First-principles data

Compound; Symmetry; Case; measured; Functional; Remark; Result
Bi₂Se₃; -; free-standing 2D crystal, +3% biaxial strain in its plane; -; LDA; -; calculated min. direct gap 1.044 eV
orthorhombic K₂AuAs; Cmcm, #63; -; -; PBEsol; -; longest Au bond length in the first coordination shell 2.494 angstrom
tetragonal RuAl₂; I4/mmm, #139; -1.5% uniaxial strain along [100], other dimensions held; -; MACE-MPA-0 (machine-learned potential); -; "strain energy per atom 2.827 meV/atom; axial stress under uniaxial loading (tensile positive) -4.528 GPa"
tetragonal SiO₂; I4₁/amd, #141; -; -; non-SCC DFTB (tight binding); -; ΔE (vs. Fddd phase) 298.5 meV/atom
trigonal YAl₄BN₆; P3m1, #156; at 3 GPa; -; PBE; -; calculated bandgap energy 2.8 eV
ε-Fe; -; +3% uniaxial strain along [11-20]; unstrained Fe (bcc, Im-3m): density = 7.874 g/cm³ (293 K); PBE; doubtful; "lattice constant c 3.865 angstrom; theoretical density 8.976 g/cm^3; mean nearest-neighbour distance 2.400 angstrom; shortest Fe–neighbor distance in the first coordination shell 2.400 angstrom; longest Fe bond length in the first coordination shell 2.532 angstrom; average transverse strain -0.662 %"
Cd3SeTe2; P-3m1; -; -; PET-MAD-S 1.6 (machine-learned potential); -; cell volume per atom 26 Å³/atom
orthorhombic TaNbS₅; Amm2, #38; at 1.5 GPa; -; optB88-vdW; -; density of states within about 0.2 eV of the Fermi energy 0.593 states/eV per atom